crystal; symmetry; functional; total magnetic moment per atom [Bohr magnetons per atom]
CsMn₂SnS₆; Cmcm; PBE; 0.5
Y2TiVO6; P21/c; PBE; 0.0